Computed values

- tetragonal Au2GaLaZn (space group I-4m2), substitutional nickel impurity at the gold site (NiAu), on 1 of 10 sublattice sites: DFT-r2SCAN average DOS within approximately ±0.4 eV of the Fermi level 0.583 states/eV per atom
- tetragonal At2Hg (space group P4_2/nmc), substitutional lithium impurity at the mercury site (LiHg), on 1 of 8 sublattice sites: rVV10 substitutional energy -1.20 eV